First-principles data

compound, symmetry, method, density of states within about 0.4 eV of the Fermi level [states/eV per atom]
lanthanum platinum gallium silicide (La₂Pt₃GaSi₄), C222, HISS, 0.254